Computed values

triclinic ScAu$_3$O$_6$ (No. 2), Pb dopant on an Au site (site 2 of 3), 4.76% Pb doping by GAM -> total spin magnetic moment of the cell 1 Bohr magnetons, largest atomic spin magnetic moment 0.202 Bohr magnetons